Simulation summary

Within r2SCAN+rVV10, C18H21O6P [P1, triclinic] is found to have a m_h* at 16° from [1−11] of 25 m_e and an effective hole mass m_h parallel to [11−1] of 34 m_e.
CsO12P4Pd [P2_1, monoclinic] was studied in r2SCAN meta-GGA, where its width of the fully spin-polarized energy window below the VBM equals 0.67 eV and its opposite-spin CBM relative to the overall CBM equals 0.16 eV.
AgK2NbS4 [Fddd, orthorhombic] was studied in r2SCAN with spin–orbit coupling, where its electronic band gap at the r2SCAN+SOC level equals 1.91 eV.
Within r2SCAN meta-GGA, SrAgZn2Al [Imm2] is found to have an average net Bader charge per Sr atom of 1.39 e, an average net Bader charge per Ag atom of -1.18 e, an average net Bader charge per Zn atom of -0.48 e and an average net Bader charge per Al atom of 0.75 e.